First-principles data

When CdSc2O4 (Pnma) (put: acceptor, on: cation, density: 19, kelvin: 700, level: hse06-edges) is calculated with py-sc-fermi, on r2SCAN's energies with HSE06's band edges (remark: or more), the Fermi level relative to the VBM at 700 K is 1.62 eV.

When Ruddlesden–Popper Ba3Zr2O7 is calculated with py-sc-fermi, on r2SCAN's energies with HSE06's band edges, the Fermi level relative to the VBM at 700 K is 1.20 eV and the log10 valence-band hole density (cm⁻³, T = 700 K) is 12.6.

When orthorhombic CaTiO3 (Pnma) is calculated with py-sc-fermi, on r2SCAN's energies with HSE06's band edges, the Fermi level relative to the VBM at 700 K is 1.35 eV and the log10 valence-band hole density (cm⁻³, T = 700 K) is 11.7.